First-principles data

compound; symmetry; case; theory; remark; result
Zr5TiN6; P-3m1; -; PBEsol+DMFT; -; "largest long-lived d-shell local moment in the paramagnetic state 0.090 μB; largest instantaneous d-electron local moment 1.402 μB"
GeBi2Te4; R-3m; Pd-for-Ge substitution, sublattice concentration 1/4; PBEsol+DMFT; -; "largest long-lived d-shell local moment in the paramagnetic state 0.131 μB; largest instantaneous d-electron local moment 0.612 μB"
CrPO5; Cc; neutral vacant O site (site 2 of 5), 28 atoms per supercell, pure elements as reference; DFT (PBEsol); -; formation enthalpy 3.14 eV
CoAsTe; P213; (001) facet, 5.9 Å thick layer; HISS; -; theoretical energy gap 1.38 eV
Cd5ZnS4Se2; Pmm2; -; r2SCAN meta-GGA; -; formation energy per atom -0.79 eV per atom
CrPd9Ag2; P4/mmm; Ti-for-Cr substitution, sublattice concentration 1/4; DFT (PBEsol); not the ground state; substitutional energy -2.76 eV
Ir6CoGa5; Immm; (001) facet, 6.4 Å thick layer; PBEsol+DMFT; -; "largest long-lived d-shell local moment in the paramagnetic state 0.781 μB; largest instantaneous d-electron local moment 1.580 μB; quasiparticle mass renormalization 1.244"
Mg2Cd3S3Se2; Imm2; -; AM05; -; theoretical energy gap 1.50 eV
V6Au; R-3; (10-10) facet, 9.7 Å thick layer; DFT (PBEsol); -; D(E) averaged from about 0.2 eV below to about 0.2 eV above EF 1.179 states/eV per atom
SrMg2F6; P-31m; -; HSE06 hybrid DFT; -; "a-axis length 5.247 Å; cell parameter along the c axis 5.199 Å"
IrNiCu4Ag; Cm; -; r2SCAN+rVV10; doubtful: it includes the strain energy of another functional's geometry; mixing energy relative to IrNiCu5 and IrNiAg5 in the Cm structure 51.76 meV atom⁻¹
Zr2CoGa; P21/m; (010) surface, 3.7 Å film; vdW-DF3-opt2; -; D(E) averaged from about 0.2 eV below to about 0.2 eV above EF 1.008 states/eV per atom
RbKCdO2; I4mm; (110) facet, 5.6 Å thick layer; HSE06 hybrid DFT; -; theoretical energy gap 3.07 eV
Y4NbN5; I4; -; PET-OMat-S (machine-learned potential); -; "single-crystal elastic constant C44 115.6 GPa; isotropic Poisson ratio (VRH) 0.213; longitudinal acoustic velocity (polycrystalline average) 7.326 km/s; polycrystalline transverse sound velocity 4.423 km/s; Debye characteristic temperature from elastic data 608.6 K"
Sc5CuZn4; P4/mmm; neutral vacant Sc site (site 1 of 3), 40-atom simulation cell; DFT (PBEsol); -; D(E) averaged from about 0.4 eV below to about 0.4 eV above EF 0.891 states/eV per atom
PbHg3Se4; I-42m; -; DFT-LDA; doubtful: it includes the strain energy of another functional's geometry; formation energy per atom -0.16 eV per atom
SnF3; Fm-3m; -; DFT (PBEsol); -; "theoretical max. energy gap near EF 2.719 eV; theoretical occupied-unoccupied gap 2.719 eV"
ZrZnInAl; Pmmm; Pb-for-In substitution, sublattice concentration 1/8; r2SCAN+rVV10; -; substitutional energy 0.99 eV
SrCaGeO4; Cmcm; -; HSE06 hybrid DFT; -; mixing energy relative to Ca2GeO4 and Sr2GeO4 in the I4/mmm structure 13.98 meV atom⁻¹
TaNbMnB4; Imm2; -; DFT (PBEsol); -; net magnetic moment μ 0.30 μ_B/atom
Ag2In5; I4/mmm; Ge-for-In substitution (site 2 of 3), sublattice concentration 1/25; HSE06 hybrid DFT; -; substitutional energy 0.53 eV
Sr3SeF3; R-3; neutral interstitial Se, 28 atoms per supercell, pure elements as reference; DFT (PBEsol); -; formation enthalpy -4.51 eV
InAlPSb; R3m; (11-20) facet, 4.2 Å thick layer; DFT (PBEsol); -; ionization potential 5.34 eV
Zn8S7Se; P-4m2; In substituting for Zn (site 3 of 4), 6.25% In; r2SCAN meta-GGA; doubtful: the moment doesn't fit the electron count, so bands are partly filled on this k-mesh; "M_tot per cell 0.750 μB; highest spin magnetic moment among all atomic sites 0.190 μB"
Cs3RbAu2P2; Pm; -; DFT (PBEsol); -; hole conductivity effective mass (directional harmonic mean) 0.903 m_0
Y8Al; I4/mmm; (100) facet, 10.4 Å thick layer; DFT (PBEsol); -; "average nearest-neighbor distance 3.336 Å; slab thickness between the outermost nuclei 8.693 Å; shortest interatomic distance 3.241 Å"
Sc8C2O; C2/m; neutral vacant C site, 33-atom simulation cell; HSE06 hybrid DFT; -; D(E) averaged from about 0.4 eV below to about 0.4 eV above EF 0.819 states/eV per atom
Zn3S2Te; P3m1; (11-20) surface, 5.9 Å film; r2SCAN meta-GGA; -; ionization potential 5.88 eV
PtNiCu2; I4/mmm; neutral Cu vacancy, 32-atom cell; DFT (PBEsol); doubtful; M_tot per cell 2.4 μB
Cs3KIn6; I-4m2; -; LDA+SOC; -; volume 35.8 A^3/atom
IrPTe; P21/c; C substituting for P, 1 in 8; r2SCAN meta-GGA; -; substitutional energy 4.39 eV
Mg6CdZnS8; P4/mmm; neutral Cd on the Mg site (site 1 of 3), 32-atom simulation cell; PBEsol+U; -; theoretical occupied-unoccupied gap 0.159 eV